First-principles data

When VPaI6 [P-31m, no. 162] is calculated with r²SCAN+U+rVV10, the calculated band gap is 1.04 eV. When RuRbS2 [C2/c, no. 15] is calculated with DFT-HSE06, the calculated band gap is 0.97 eV. We ran DFT-r2SCAN on Bi2CrSc6 [P-62m, no. 189] and found that its calculated band gap is 0.00 eV. When Cu2ScNaP2 [P-3m1, no. 164] is calculated with DFT-HSE06, the calculated band gap is 0.00 eV. We ran DFT-HSE06 on ZrSeSBr2 [P-1, no. 2] and found that its calculated band gap is 2.13 eV. We ran DFT-HSE06 on TiUO5 [C2/c, no. 15] and found that its calculated band gap is 3.53 eV. We ran DFT-HSE06 on K2Rb2Sb2O5 [Cm, no. 8] and found that its calculated band gap is 4.14 eV. We ran DFT-HSE06 on Ce2LiCs3Se6 [C2/m, no. 12] and found that its calculated band gap is 2.00 eV.